tetragonal Mg3N4SrTi (space group I41/a), Nb_Ti
functional: r²SCAN with HSE06 band edges
no. of unpaired electrons for defect charge -1: 0.00

monoclinic CaO6W2 (space group C2/m)
functional: r2SCAN
magnetic transition temperature from mean-field theory (MFT): 196 K
paramagnetic Curie–Weiss temperature: 195 K

orthorhombic AlBaLa (space group Cmcm)
functional: r2SCAN
average Bader volume per Ba atom: 54.8 Å^3
average Bader volume per La atom: 37.7 Å^3
average Bader volume per Al atom: 33.6 Å^3

cubic InIrRuTi (space group F-43m), holes
functional: HSE06 with spin–orbit coupling
S at carrier concentration 1e+18 cm⁻³ and T = 600 K: 77 uV/K
S at carrier concentration 1e+19 cm⁻³ and T = 600 K: 153 uV/K
S at carrier concentration 1e+20 cm⁻³ and T = 600 K: 129 uV/K

indium nitride, In_i, equilibrated with the crystal's decomposition phases
functional: r²SCAN with HSE06 band edges
remark: further charges may be stable
energy of defect formation with the Fermi level at the gap centre: 1.71 eV

Y6IrBr10 (space group P-1), 193Ir Mössbauer spectrum
functional: r²SCAN+rVV10
quadrupolar splitting for Ir: 7.85 mm/s
Ir-site Vzz: 50.8 ×10²¹ V/m²
Ir-site field-gradient asymmetry parameter: 0.08

Sc4FeRu3 (space group I4/mmm)
functional: r²SCAN with spin–orbit coupling
orbital moment of Fe with magnetisation in the [0 1 −0.57] direction: 0.066 μ_B

rhombohedral CaF6HgNa2 (space group R3)
functional: r2SCAN
Hg quadrupolar coupling magnitude: 58.2 MHz
position of the highest-frequency peak in the mercury NQR spectrum: 29.1 MHz